{"compound": "tetragonal Ga3Re(100) surface", "space_group": "P42/mnm, tetragonal", "system": "d_slab = 12.9 Å", "method": "BEEF-vdW", "electron work function [eV]": 4.5}